Calculated properties

## orthorhombic Na2PbI4 (Cmmm), -2.4% biaxial strain in the (001) plane
DFT (LDA) results
E(ε) − E(0): 4.058 meV atom⁻¹
mean in-plane stress (negative in compression): -0.801 GPa

## hcp Fe (P63/mmc), -0.75% biaxial strain in the (11-20) plane
EAM (force field) results
E(ε) − E(0): 0.368 meV atom⁻¹
mean in-plane stress (negative in compression): -0.649 GPa

## trigonal B2Al4AsSb5 (P3m1), +2.25% shear strain between [0001] and [1-100]
DFT-PBEsol results
E(ε) − E(0): 1.186 meV atom⁻¹
τ_shear: 0.688 GPa

## 2H-WS2 (P63/mmc), +0.75% uniaxial strain along [11-20]
r²SCAN+D3(BJ) results
E(ε) − E(0): 0.717 meV atom⁻¹
axial stress under uniaxial loading (tensile positive): 1.768 GPa

## hexagonal germanium dioxide, +4.5% shear strain between [1-100] and [11-20]
DFT-PBEsol results
E(ε) − E(0): 1.476 meV atom⁻¹
τ_shear: 0.776 GPa

## wurtzite CdSe (P63mc), -1.5% uniaxial strain along [11-20]
MACE-MPA-0 (machine-learned potential) results
E(ε) − E(0): 0.781 meV atom⁻¹
axial stress under uniaxial loading (tensile positive): -0.555 GPa

## YScAu2Ge2 (P3m1), -0.8% biaxial strain in the (0001) plane
DFT-PBEsol results
E(ε) − E(0): 2.038 meV atom⁻¹
mean in-plane stress (negative in compression): -2.107 GPa

## tetragonal Sr2OPo (P4/nmm), +4.5% shear strain between [001] and [110]
DFT-PBEsol results
E(ε) − E(0): 2.513 meV atom⁻¹
τ_shear: 0.658 GPa